Calculated properties

1. BiGaIn₂S₆ (Cm, #8): PBEsol+D3(BJ) (remark: doubtful: the cell and its end members may not have kept one structure) energy of mixing from BiInS3 and GaInS3 in the Cmc21 structure 60.42 meV/atom